PBEsol on rescaled r²SCAN geometries (VASP) predicts that interstitial helium at a double Shockley-type stacking fault on (0001), (6,2) in Zhdanov notation, in hexagonal SiC (P6₃mc, hexagonal) (4H polytype, Zhdanov numbers counted towards the Si face, charge 0, relative to its lowest site in the bulk) (remark: not checked against measurements) has a relative energy of the site coordinated by 4 Si, 0.3 Å from the fault centre towards the anion-terminated face of 0.530 eV.